DFT results

compound  system  method  remark  result
Cl-passivated Si(100)-2×1 (one Cl on every dimer atom) after Cl-to-F exchange at an areal density of 0.8 nm⁻²  recoil ejection of SiF from the surface, single trajectory, recoil energy 8.288 eV, whole SiF group kicked along the outward surface normal, 3 Si–Si bonds to the surface, group's Si atom 1.95 Å below the topmost atom, 1.18 nm² cell, 0 K  r2SCAN molecular dynamics  -  force pulling the SiF back (at 105.31 fs) 0.50 eV/Å; force pulling the SiF back (at 128.18 fs) 0.37 eV/Å
amorphous Si3N4 slab bearing 4.3 NH2 and 4.3 NH per square nanometer of surface  etch step (*N)2SiF2 + HF(g) + NH3(g) → (*N)SiF3 + *NH + NH3(g) (HF breaking the Si-N back bond, with NH3 as the proton's relay; once the site has reacted with 1 HF), site: Si, initial bonds: F 1.59 Å, F 1.60 Å, N 1.71 Å, N 1.73 Å, bond broken: 1.71 Å, cell area: 1.16 nm²  r2SCAN+rVV10  one patch of a glass that a learned potential made; one site of one small amorphous model; the surface is metastable, as it has a lower form  computed gap of the thin slab with its surface states (before the step) 3.90 eV
clean GaP (110) facet  neutral Be atom on Ga's site, in-plane supercell area 1.25 nm²  RPBE//r2SCAN+rVV10  r2SCAN+rVV10 missed its lab check  segregation energy from the sixth atomic layer to the top atomic layer (negative if favourable) 0.21 eV; segregation energy from the sixth atomic layer to the second atomic layer (negative if favourable) 0.15 eV; segregation energy from the sixth atomic layer to the third atomic layer (negative if favourable) 0.00 eV; segregation energy from the sixth atomic layer to the fourth atomic layer (negative if favourable) 0.00 eV
alpha-quartz SiO2  complex formed by S on the O site and Zr on the Si site, total spin moment of 1 μB in the +3 charge state and 0 μB in the +2 charge state, with a metastable structure in the +2 charge state  r²SCAN  it has rearranged away from the named sites; an unsure charge correction; one vibration describes it poorly; from an extrapolated curve; such values missed their lab check  Huang Rhys factor (charge +3, from the geometry of charge +2) 63
short-circuited TiC(001)/PbZr0.5Ti0.5O3(001)/TiC(001) heterostructure with PbZr0.5Ti0.5O3 in the tetragonal P4mm phase  16 cation planes thick, ending in (Zr,Ti)O2 below and PbO above, ordered alloy, rock-salt TiC strained to fit the film, abrupt single-domain model, at the bottom electrode  r2SCAN+rVV10  this method missed its lab check; the electrode is strained by up to 7.7%; carriers spilled into the film in r2SCAN+rVV10, so barriers and fields reflect a pinned band edge, not the interface; includes any change in the interface's bonding  change in the electron barrier on polarization switching (pointing away from the electrode minus toward it) 1.03 eV; effective screening length 0.064 Å
amorphous In-Ga-Zn-O (In:Ga:Zn = 1:3:6)  Ga atom (with a share of the trapped electrons; neighbours O at 1.92, 1.93 and 1.94 Å; nearest metal Zn at 2.41 Å; 3.89 Å from the defect) at an O vacancy holding one H (charge -1; as H on metal; the missing O was bonded to 1 Ga and 3 Zn; nearest metals Ga at 1.8 Å, Zn at 2.0 Å, Zn at 2.0 Å, Zn at 2.6 Å and In at 3.3 Å)  LAK ΔSCF on r2SCAN geometries  not checked against measurements; a learned potential made the glass; it may ionize in a larger cell; metals trap two of the electrons, and in HSE06 such forms are almost never as stable as charge +1; without the cell's charged background, about 0.2 eV higher per unit of positive charge  core-level Ga 2p binding-energy shift (relative to its element's mean in the defect-free film) -0.90 eV
interstitially incorporated Pd in amorphous W50Si20N30  geometry-optimized from the largest cavities, site average  r²SCAN  not checked against measurements; a learned potential made the glass  solution energy (against bulk Pd) 0.12 eV
pristine Al(111)  ordered monolayer of the alkyne C6H10 (R-C≡CH → RCC* + ½ H2, R = butyl), molecular coverage 4.15 nm⁻², 2 per periodic cell  BEEF-vdW on rev-vdW-DF2 geometries  not checked against measurements  work function of the uncoated surface 4.28 eV